{"compound": "Au₂SiTe₄", "space_group": "I4̄2m", "system": "(101) face, 5.2 Å thick layer", "method": "HISS", "work function [eV]": 5.77}
{"compound": "YIrSn", "space_group": "Pnma", "method": "r2SCAN", "density of states within about 0.4 eV of the Fermi energy [states/eV per atom]": 0.518}